First-principles data

formula	space group	method	result
CoMnRh$_6$	No. 123	r2SCAN meta-GGA	plasma frequency 4.69 eV; rms Fermi velocity 3.24 ×10⁵ m/s; resistivity times mean free path 8.03 ×10⁻¹⁶ Ω m²; lowest plasma frequency 4.34 eV; highest plasma frequency 4.86 eV; resistivity times mean free path along best axis 7.68 ×10⁻¹⁶ Ω m²
As$_2$PSn$_4$	No. 121	r2SCAN+rVV10	plasma frequency 3.38 eV; rms Fermi velocity 4.70 ×10⁵ m/s; resistivity times mean free path 23.0 ×10⁻¹⁶ Ω m²; lowest plasma frequency 3.24 eV; highest plasma frequency 3.65 eV; resistivity times mean free path along best axis 22.4 ×10⁻¹⁶ Ω m²
Au8Si	I4/mmm	r2SCAN meta-GGA	plasma frequency 6.30 eV; rms Fermi velocity 9.06 ×10⁵ m/s; resistivity times mean free path 11.6 ×10⁻¹⁶ Ω m²; lowest plasma frequency 6.10 eV; highest plasma frequency 6.68 eV; resistivity times mean free path along best axis 10.1 ×10⁻¹⁶ Ω m²
Au$_2$BaLaSb$_2$	No. 194	r2SCAN+rVV10	plasma frequency 1.89 eV; rms Fermi velocity 3.17 ×10⁵ m/s; resistivity times mean free path 46.8 ×10⁻¹⁶ Ω m²; lowest plasma frequency 1.44 eV; highest plasma frequency 2.08 eV; resistivity times mean free path along best axis 39.6 ×10⁻¹⁶ Ω m²
Ni$_4$Si$_3$Y$_2$Zn	No. 115	r2SCAN meta-GGA	plasma frequency 4.44 eV; rms Fermi velocity 4.50 ×10⁵ m/s; resistivity times mean free path 11.7 ×10⁻¹⁶ Ω m²; lowest plasma frequency 3.67 eV; highest plasma frequency 4.78 eV; resistivity times mean free path along best axis 9.93 ×10⁻¹⁶ Ω m²
Br$_6$I$_3$Na$_2$	No. 15	r2SCAN+rVV10	plasma frequency 1.61 eV; rms Fermi velocity 3.19 ×10⁵ m/s; resistivity times mean free path 63.2 ×10⁻¹⁶ Ω m²; lowest plasma frequency 0.44 eV; highest plasma frequency 2.69 eV; resistivity times mean free path along best axis 23.4 ×10⁻¹⁶ Ω m²
In$_5$MgSn	No. 123	r2SCAN meta-GGA	plasma frequency 7.31 eV; rms Fermi velocity 11.4 ×10⁵ m/s; resistivity times mean free path 11.0 ×10⁻¹⁶ Ω m²; lowest plasma frequency 7.24 eV; highest plasma frequency 7.44 eV; resistivity times mean free path along best axis 10.8 ×10⁻¹⁶ Ω m²
SiTaTc	No. 189	r2SCAN meta-GGA	plasma frequency 2.80 eV; rms Fermi velocity 2.45 ×10⁵ m/s; resistivity times mean free path 17.5 ×10⁻¹⁶ Ω m²; lowest plasma frequency 2.34 eV; highest plasma frequency 3.55 eV; resistivity times mean free path along best axis 14.0 ×10⁻¹⁶ Ω m²
Os$_3$Re	No. 194	r2SCAN meta-GGA	plasma frequency 5.75 eV; rms Fermi velocity 5.97 ×10⁵ m/s; resistivity times mean free path 9.59 ×10⁻¹⁶ Ω m²; lowest plasma frequency 4.47 eV; highest plasma frequency 7.69 eV; resistivity times mean free path along best axis 5.60 ×10⁻¹⁶ Ω m²
CoNiP6	C2/m	r2SCAN meta-GGA	plasma frequency 2.52 eV; rms Fermi velocity 2.70 ×10⁵ m/s; resistivity times mean free path 22.3 ×10⁻¹⁶ Ω m²; lowest plasma frequency 2.13 eV; highest plasma frequency 2.75 eV; resistivity times mean free path along best axis 19.0 ×10⁻¹⁶ Ω m²
Au$_2$BiSr$_2$	No. 127	r2SCAN+rVV10	plasma frequency 4.74 eV; rms Fermi velocity 7.65 ×10⁵ m/s; resistivity times mean free path 17.5 ×10⁻¹⁶ Ω m²; lowest plasma frequency 4.54 eV; highest plasma frequency 5.13 eV; resistivity times mean free path along best axis 15.4 ×10⁻¹⁶ Ω m²
Au$_2$BaLa	No. 11	r2SCAN meta-GGA	plasma frequency 2.85 eV; rms Fermi velocity 3.28 ×10⁵ m/s; resistivity times mean free path 21.6 ×10⁻¹⁶ Ω m²; lowest plasma frequency 2.55 eV; highest plasma frequency 3.27 eV; resistivity times mean free path along best axis 17.2 ×10⁻¹⁶ Ω m²
Rh6Zn5Sn	Cmmm	r2SCAN meta-GGA	plasma frequency 5.79 eV; rms Fermi velocity 7.14 ×10⁵ m/s; resistivity times mean free path 11.0 ×10⁻¹⁶ Ω m²; lowest plasma frequency 5.61 eV; highest plasma frequency 6.09 eV; resistivity times mean free path along best axis 10.1 ×10⁻¹⁶ Ω m²
Cr$_4$CuSe$_8$Ti	No. 216	r2SCAN meta-GGA	plasma frequency 1.23 eV; rms Fermi velocity 1.68 ×10⁵ m/s; resistivity times mean free path 62.0 ×10⁻¹⁶ Ω m²; spin polarisation of current 100 %
La$_6$SeSn$_2$Te$_3$	No. 12	r2SCAN+rVV10	plasma frequency 3.02 eV; rms Fermi velocity 5.58 ×10⁵ m/s; resistivity times mean free path 31.1 ×10⁻¹⁶ Ω m²; lowest plasma frequency 2.94 eV; highest plasma frequency 3.13 eV; resistivity times mean free path along best axis 29.7 ×10⁻¹⁶ Ω m²
AgAl$_4$In$_3$Sr$_2$	No. 115	r2SCAN meta-GGA	plasma frequency 4.14 eV; rms Fermi velocity 7.66 ×10⁵ m/s; resistivity times mean free path 23.3 ×10⁻¹⁶ Ω m²; lowest plasma frequency 1.71 eV; highest plasma frequency 4.93 eV; resistivity times mean free path along best axis 16.8 ×10⁻¹⁶ Ω m²